{"compound": "ordered In0.5Ga0.5P", "space_group": "R-3m, #166", "system": "(11-20) face, 5.6 Å thick film", "method": "LDA", "near-Fermi-level density of states (DOS, window half-width ≈ 0.2 eV) [states/eV per atom]": 0.705}
{"compound": "ordered Hf0.25Ti0.75N", "space_group": "R-3m, #166", "system": "neutral nitrogen vacancy (next to 6 Ti), 32 atoms per supercell, pure elements as reference", "method": "PBEsol", "E_form [eV]": 2.88}
{"compound": "Mo3S4Se2", "space_group": "Cm", "system": "sheet, 1 layer", "method": "LDA", "E_vac − E_CBM [eV]": 3.98}
{"compound": "CoNiSi2As2", "space_group": "R3m, #160", "system": "neutral arsenic vacancy (next to 3 Co, 1 Ni and 6 Si), 24-atom supercell", "method": "r2SCAN+rVV10", "near-Fermi-level density of states (DOS, window half-width ≈ 0.4 eV) [states/eV per atom]": 0.449}
{"compound": "ordered Sn0.2Ge0.2Si0.6", "space_group": "R3m, #160", "system": "indium at the tin position (site 2 of 2), sublattice concentration 1/6", "method": "r2SCAN+rVV10+SOC", "near-Fermi-level density of states (DOS, window half-width ≈ 0.4 eV) [states/eV per atom]": 0.078}
{"compound": "Na8Se3S", "space_group": "Pm-3m", "method": "PBEsol", "static relative permittivity": 7.1}
{"compound": "ordered W0.5Mo0.5O3", "space_group": "P4/n, #85", "system": "nitrogen at the oxygen position (next to 1 Mo), sublattice concentration 1/24", "method": "PBE", "remark": "doubtful: the cells may differ in a second way, such as a distortion that only some of them made, so their differences needn't come from the stated change", "substitution energy E_sub [eV]": 4.62}
{"compound": "Co2CuAuIn3Al3", "space_group": "Pm", "method": "LDA", "remark": "doubtful: it includes the strain energy of another functional's geometry", "formation enthalpy [eV per atom]": -0.19}
{"compound": "ScAlO3", "space_group": "R32, #155", "system": "titanium at the scandium position, sublattice concentration 1/8", "method": "AM05", "remark": "doubtful: it includes the strain energy of another functional's geometry", "substitution energy E_sub [eV]": 1.96}
{"compound": "SiSeS", "space_group": "I212121, #24", "method": "SevenNet-l3i5+D3(BJ) (machine-learned potential)", "Debye characteristic temperature from elastic data [K]": 272.2}
{"compound": "MgCo2", "space_group": "P63/mmc", "system": "Pt substituting for Co (site 2 of 2), 1 in 24", "method": "MACE-MPA-0 (machine-learned potential)", "substitution energy E_sub [eV]": -1.13}
{"compound": "MgNiO2", "space_group": "C2/m, #12", "system": "neutral nickel vacancy (site 2 of 2), 24-atom supercell", "method": "vdW-DF2", "M_tot per cell [Bohr magnetons]": 8, "largest single-site spin moment (m_max) [Bohr magnetons]": 1.539}
{"compound": "cubic KZnF3", "method": "LDA", "electron effective mass m* [m₀]": 0.50}
{"compound": "InTe", "space_group": "Fm-3m, #225", "system": "(110) face, 15.6 Å thick film", "method": "PBE", "mean NN distance [Å]": 3.077, "film thickness measured between the outermost atomic centers [Å]": 13.33, "shortest nearest-neighbor distance [Å]": 3.018}
{"compound": "AuCuSn2", "space_group": "P-3m1", "system": "(10-10) surface, 11.0 Å film", "method": "PBEsol", "WF [eV]": 4.40}
{"compound": "Cd2MgSeTe2", "space_group": "P3m1, #156", "method": "PBE", "mean atomic volume [A^3/atom]": 33.3}